Calculated properties

| Crystal | Space group | System | Functional | Result |
|---|---|---|---|---|
| ZrVC2 | R-3m | - | PBEsol | electronic density of states near the Fermi level (within about 0.2 eV) 0.433 states/eV per atom; average electron speed at the Fermi level 4.098 10⁵ m/s |
| Sb4Se3Te3 | No. 1 | neutral Te on the Sb site (site 2 of 4), supercell of 30 atoms | optB88-vdW | calculated energy separation between the highest filled and lowest empty states 0.000 eV |